| Crystal | Space group | Case | Method | Remark | Density of states within about 0.2 eV of the Fermi level [states/eV per atom] |
|---|---|---|---|---|---|
| MoCo3Si5 | P3m1 | on the lattice of MoPt3Si5 | mBEEF | doubtful: a control may not isolate what it is meant to, or may not be quite as described | 0.388 |